Au-Al compound Au$_7$Al$_3$ [P6$_3$mc]
functional: r²SCAN
DOS at the Fermi level: 0.30 per eV per atom

LaTaN$_3$ (lanthanum tantalum nitride) [C2/m]
functional: r²SCAN
electron effective mass: 0.65 m₀

Y-V-Fe compound YVFe$_4$ [F$\bar{4}$3m]
functional: r²SCAN
average Y Bader charge: 1.48 e
average V Bader charge: 0.64 e
average Fe Bader charge: -0.53 e

kappa-phase Hf$_9$Mo$_4$B
functional: r²SCAN
computed VBM–CBM gap: 0.00 eV